{"compound": "defect stannite In2ZnSe4", "method": "TPSS", "remark": "doubtful: it includes the strain energy of another functional's geometry", "energy relative to the Aem2 structure [meV/atom]": -9.220}